Computed values

When a Ga atom (bonded to 4 O; 3.89 Å from the defect) at an O vacancy holding two H (charge +2; as one H on metal and a hydroxyl; the missing O was bonded to 4 In; nearest metals In at 2.1 Å, In at 2.3 Å, In at 2.3 Å, In at 2.6 Å and Ga at 3.5 Å) in amorphous InGaZnO_x (In/Ga/Zn molar ratio 3/1/2) is calculated with DFT (r2SCAN) (remark: not checked against measurements; a learned potential made the glass; without the cell's charged background, about 0.2 eV higher per unit of positive charge; with the core hole its sign may differ), the Ga 1s binding energy shift without final-state effects, relative to the Ga average in the defect-free film is -0.27 eV and the initial-state ΔBE(Ga 1s) vs. the same atom without the defect is -0.07 eV. When B at an interstitial site in quartz (SiO2) (P3221) (spin-polarized, total moment 0 μB at charge state +1 and 1 μB at charge state 0, not the lowest-energy structure but a metastable one at charge state +1) is calculated with DD-r²SCAN (remark: one charge is never the lowest (negative U); from an extrapolated curve; such barriers missed their lab check, and real ones can be far lower), the classical barrier for electron capture at charge state +1 (configuration-coordinate diagram) is 1.69 eV. We ran LAK on r²SCAN geometries on Ge-doped Zn2SnO4 (P4122), 25% Ge_Sn, 3.1×10²¹ cm⁻³ (neutral dopants arranged periodically, fixed undoped r2SCAN cell, without spin-orbit interaction) (remark: not checked against measurements) and found that its doping-induced valence band edge shift (aligned at the host cores) is 0.033 eV, its VBM spectral weight is 98 %, its Ge contribution to the valence band maximum is 0.1 %, its host-core-aligned shift of the conduction band minimum (CBM) with doping is -0.034 eV, its spectral weight retained by the conduction band edge is 99 % and its projection of the CBM state onto Ge is 6.3 %. When a Hf atom (bonded to 7 O at 2.02 to 2.33 Å; 2.1 Å into the amorphous HfO2 from the SiO2/HfO2 interface nearest the channel's lower face) in a stack of La-incorporated HfO2/SiO2 on Si(001) is calculated with hybrid DFT (HSE06) (remark: one small model of the interface), the IAO partial charge on Hf in the ground state is 1.47 e. We ran DFT (r2SCAN) on an extra Al atom in amorphous sp²-bonded BN (total charge +1, E_F halfway between the band edges, sample mean over cells with the metal at each cell's lowest-energy site) (remark: not checked against measurements; the glass is a bond-switching model; the glass settled further in some cells) and found that its E_sol (ref. bulk Al) is -2.66 eV and its E_sol (ref. free Al atom) is -6.24 eV. When heavily Nb-doped ZnO (P6₃mc) at a doping level of 5.9×10²⁰ cm⁻³ (1.39% of Zn replaced) (neutral dopants repeated periodically, r2SCAN lattice constants of the undoped host, site symmetry m (C_s), SOC neglected) is calculated with LAK on r²SCAN geometries (remark: the same calculation in HSE06 missed its lab check; another form is close in energy, and other methods may prefer it), the conductivity effective mass along c (pristine host, rigid-band model, same electron density) is 0.458 mₑ and the optical mass tensor component normal to c for undoped host bands rigidly filled to the same electron density is 0.475 mₑ. We ran RPBE on rescaled rev-vdW-DF2 geometries on inward diffusion of N on ferromagnetic Ni (111) (2.1 N/nm², most stable site at depth ≤ 2.15 Å → most stable site at 2.15–4.3 Å depth) (remark: the same calculation in rev-vdW-DF2 missed its lab check) and found that its overall activation barrier E_a (not ZPE-corrected) is 1.83 eV. We ran r²SCAN+rVV10 on an M-phase (P21/c) Hf0.5Zr0.5O2 (001) film with 6 layers of metal ions and vacuum on both sides (Hf and Zr in alternate planes, 2×1 cell, bare, doped with 1 Y for Hf and 1 interstitial H per 53 Å² cell, dopants in the middle layers) (remark: not checked against measurements) and found that its solution energy for uptake of bixbyite Y2O3 and H2O and release of monoclinic HfO2 is -0.035 eV per Y.